Calculated properties

With DFT-LDA, we obtain for a parallel bilayer of GaSe-type AlS on PtS2 in AbC BccB stacking (sites lettered from the bottom, anions in capitals, strained to a common lattice) (remark: not checked against measurements) an energy relative to AbC AbbA stacking of 4.73 meV per unit cell, a spacing of the atomic planes bounding the van der Waals gap of 2.987 Å, an out-of-plane potential difference (top minus bottom, in vacuum) of 148.7 mV, a rigid-layer shear mode frequency of 18.7 1/cm and a rigid-layer breathing mode frequency of 36.5 1/cm.